Calculations on a Zn atom (neighbours O at 1.90, 1.95 and 2.08 Å; H at 1.61 Å; nearest metal In at 3.21 Å; 1.61 Å from the defect) at interstitial H (charge -1; as H on metal; nearest metals Zn at 1.6 Å, Ga at 1.8 Å, Zn at 2.9 Å, Ga at 3.0 Å and Ga at 3.3 Å) in amorphous In-Ga-Zn-O (In:Ga:Zn = 1:1:2) with r2SCAN (remark: such values missed their lab check; a learned potential made the glass; usually not the lowest form at this charge; includes a lasting rearrangement of the glass) yield a quadrupole coupling C_Q of ⁶⁷Zn of 19.0 MHz and a field-gradient asymmetry η of 0.78.
With r2SCAN, we obtain for an O atom (bonded to 2 Ga and 2 Zn; to 1 Ga and 3 Zn without the defect; 2.31 Å from the defect) at an O vacancy (charge 0; the missing O was bonded to 2 Ga and 1 Zn; nearest metals Ga at 1.3 Å, Ga at 1.5 Å, Zn at 2.6 Å, Zn at 3.1 Å and Zn at 3.1 Å) in amorphous gallium-zinc oxide (1:5 Ga:Zn) (remark: such values missed their lab check; a learned potential made the glass) a quadrupole coupling C_Q of ¹⁷O of -3.73 MHz and a field-gradient asymmetry η of 0.67.
Calculations on the (Cl_S–Ta_W) defect complex in 2H-tungsten disulfide (2H polytype, at the measured lattice, charge 0, atom: S with 2 W at 2.41 Å and 1 Ta at 2.43 Å, 2.4 Å from the defect) with r2SCAN yield a Bader charge of S (ground state) of -0.75 e and a change in the Bader charge of S (from the perfect crystal) of -0.07 e.
Calculations on the (Sc_Si–F_i) defect complex in 4H-silicon carbide (space group P6_3mc) (4H polytype, charge -2, Cs symmetry, local vibrational mode: the 2nd highest of 4, mostly of atoms other than the defect's F) with r2SCAN yield an isotope shift of the harmonic wavenumber (¹³C in place of ¹²C at a C 2.24 Å from the defect's F) of -32.0 cm-1.
With ωB97M-V//ωB97X-D3(BJ), we obtain for the gas-phase dissociative ionization e⁻ + AsMe2(tBu) → AsMe(tBu) + CH3⁺ + 2 e⁻ (remark: not checked against measurements) a thermochemical threshold energy at 0 K of 12.49 eV.
With harmonic transition-state theory on r2SCAN+rVV10//rev-vdW-DF2, we obtain for CH3CH(CH3)NCCH3(a) → CH3C(CH3)NCCH3(a) + H(a) on the Al-terminated (100) face of NiAl (remark: the same calculation in rev-vdW-DF2 missed its lab check on barriers) a log10 of the forward rate constant in s⁻¹ (200 °C) of 4.1, a log10 of the forward rate constant in s⁻¹ (300 °C) of 5.6, a log10 of the forward rate constant in s⁻¹ (400 °C) of 6.7 and a log10 of the backward rate constant in s⁻¹ (300 °C, per site at unit coverages) of 8.1.
Calculations on polar Pca2₁ Hf0.5Zr0.5O2 with cation-site fractions of 6.25% Mg and 12.5% Ta (zero pressure, one Hf13Zr13Ta4Mg2O64 SQS) with r2SCAN (remark: not checked against measurements) yield a mean optical permittivity of 4.88.
With PBEsol on r2SCAN geometries, we obtain for the Be_Re defect in rhenium (space group P6_3/mmc) (remark: not checked against measurements) a solution energy (against bulk Be) of 0.82 eV.
Calculations on a 2-atom Sb cluster on Cu(100) (lowest form found, unreacted with the surface) with r2SCAN+rVV10 (remark: this method missed its lab check) yield a binding energy per atom against isolated adatoms (positive if bound) of 0.06 eV, an energy to detach one atom as an isolated adatom of 0.12 eV and a binding energy per atom against free atoms (positive if bound) of 3.88 eV.
Calculations on the reaction O-H* + TiCl4 → O-TiCl3* + HCl (first ligand exchange) on hydroxylated m-HfO2(001) slab carrying 7.6 bridging OH groups per square nanometre (periodic cell with a 1.06 nm² cross section) with HSE06-D3(BJ)//r2SCAN+rVV10 (remark: not checked against measurements) yield an adsorption energy before reaction (negative if bound) of -2.42 eV, a reaction energy (from the separated reactants to the separated products) of -1.51 eV, a reaction energy (from the separated reactants to the separated products, at the best site found) of -1.85 eV, a reaction energy (from the separated reactants to the adsorbed products, before desorption) of -2.10 eV and a desorption energy of the gaseous product of 0.59 eV.
Calculations on the reaction cyclo[C(CHO)CHCHCHCH]* → cyclo[C(CO)CHCHCHCH]* + H* on Pt(111) with rev-vdW-DF2 (remark: not checked against measurements) yield a reaction energy (each species adsorbed separately) of -0.46 eV.
With optB88-vdW//rev-vdW-DF2, we obtain for the reaction TaCp(CO)3* → TaCp(CO)2* + CO* on N-terminated ε-TaN(10-11) (remark: the same calculation in rev-vdW-DF2 missed its lab check; the saddle has no imaginary mode on a rigid slab; an earlier saddle may be higher) an activation barrier from the adsorbed reactant of 0.24 eV.
Calculations on monoclinic (P21/c) ZrO2 with La on 6.25% of the cation sites and compensating vacancies on 1.56% of the O sites (clamped to the polar phase's (001) plane at -2% biaxial strain, in its own lowest orientation, one quasi-random Zr30La2O63 cell) with PBEsol (remark: not checked against measurements) yield an energy relative to the polar Pca21 film of -15.2 meV per formula unit.
With TASK on r2SCAN+rVV10 geometries, we obtain for a shorted FeCAP made of (001)-oriented Pca21 ZrO2 and W(110) electrodes (8 cation planes thick, bcc W strained to fit the film, abrupt single-domain model, polarization counted from cubic fluorite, with 1/2 H added for each outermost cation at its top interface, polarized toward the top interface) (remark: not checked against measurements) a shift of the top interface's electron barrier from the stoichiometric interface's of -0.22 eV.
Calculations on Pt on Zr's site in monoclinic ZrO2 (space group P21/c) (net spin 1 μB at charge -1 and 0 μB at charge -2, in a metastable form at charge -2) with DD-r2SCAN (remark: one charge is never the lowest (negative U); the host also self-traps holes; such values missed their lab check) yield a vertical emission energy if radiative (hole capture at charge -2) of 2.97 eV and a vertical photoionization energy (hole release from charge -1) of 5.42 eV.
With r2SCAN, we obtain for vacancy-assisted chromium migration in pentatitanium trisilicide (space group P6_3/mcm) (substitutional on the Ti site, paired with V_Ti) a magnetic moment of Cr (at the transition state) of 3.23 μB, a relaxation volume (at the transition state) of 2.2 Å³, a shortest Cr-Si distance (at the transition state) of 2.31 Å and a shortest Cr-Ti distance (at the transition state) of 2.61 Å.
Calculations on bulk ZnTe (F-43m) in which 3.12% of the zinc sites are occupied by sodium (impurity density 5.6×10²⁰ cm⁻³) (without spin-orbit coupling, r2SCAN+rVV10 cell size and shape kept as before doping, periodically spaced neutral dopants) with r2SCAN (remark: the same calculation in HSE06 missed its lab check) yield a computed change in the band gap on doping (between the host-like band edges) of -0.008 eV.
With harmonic transition-state theory on RPBE//rev-vdW-DF2, we obtain for the elementary step (CH3)2NNH2* → N(CH3)2* + NH2* over Rh(111) at a (Cp) precoverage of 1.9 per nm² (simulation cell of 1.57 nm² in the surface plane) (remark: any barrier to entering the layer is left out; may be too fast, as any rise to the separated fragments isn't counted) a log10 of the reaction probability per collision from the gas (300 °C, if the layer doesn't block it) of -9.5.
With r2SCAN, we obtain for vacant O site near the boundary between non-crystalline SiO2 and non-crystalline InGaZnO4 (0.8 Å into the amorphous InGaZnO4 from interface 1, total charge +2, reaction: among the atoms of H in the O vacancy + H on a nearby anion, a step that breaks Zn-O, Zn-O, O-H and Si-H and forms Ga-O, Zn-O, Zn-O, O-H and Si-H) (remark: one path at one site in one model; a more direct path may be much lower; an end point may not be fully relaxed; only one step of a longer route, starting from an intermediate; not checked against measurements) a reverse barrier of 0.87 eV.
With TASK on r2SCAN geometries, we obtain for Ge (Fd-3m) with V on 1.56% of the Ge sites (6.8×10²⁰ cm⁻³) (periodic array of neutral dopants, at the undoped r2SCAN lattice, no spin-orbit coupling, conduction band edge taken at L) (remark: not checked against measurements) a shift of the valence band edge on doping (aligned at the host's cores) of -0.092 eV, a spectral weight kept by the valence band edge of 81 %, a share of the valence band edge on V of 9.2 %, a spin splitting of the valence band edge (minority minus majority) of 0.209 eV, a shift of the conduction band edge on doping (aligned at the host's cores) of 0.092 eV and a spectral weight kept by the conduction band edge of 88 %.
Calculations on vacancy-assisted gold migration in iridium oxide (space group P4_2/mnm) (substitutional on the Ir site, paired with V_Ir) with PBEsol on r2SCAN geometries (remark: not checked against measurements; a structure wasn't relaxed in its final electronic state) yield a solute-vacancy binding energy (positive if they attract) of 0.10 eV.
With r2SCAN, we obtain for Bi on Ta's site in amorphous Ta40W35Si25 (mean over sites) (remark: not checked against measurements; a learned potential made the glass; only 2 sites gave a value) a substitution energy (against bulk Bi and bulk Ta) of 3.62 eV.
Calculations on an O atom (neighbours In at 2.06 Å (which has 4 O), In at 2.13 Å (6 O), In at 2.13 Å (6 O), In at 2.46 Å (6 O)) in amorphous indium-zinc oxide (5:1 In:Zn) (undefected host, quenched structure no. 5, broadening width 1 eV, energies corrected to reproduce the experimental peak in ZnO) with LAK with a full core hole on r2SCAN geometries (remark: such values missed their lab check; a learned potential made the glass) yield an onset of the O K-edge absorption (where the cross-section reaches 0.25 Mb) of 531.11 eV, a centroid of the O K-edge absorption (over 528 to 548 eV) of 538.46 eV, a peak energy of the O K-edge absorption (1st of 2 peaks) of 534.2 eV and a peak energy of the O K-edge absorption (2nd of 2 peaks) of 539.5 eV.
With r2SCAN on HSE06 geometries, we obtain for the Mo_Al defect in α-alumina (charge +2, spin 1/2, about C1 symmetry, nucleus: Al with 6 O at 1.84 to 1.96 Å, 3.32 Å from the atom with the most spin) (remark: the isotropic part lacks core polarization) an isotropic ²⁷Al hyperfine coupling a of 17.5 MHz and an axial ²⁷Al hyperfine coupling b (A∥ = a + 2b) of 1.61 MHz.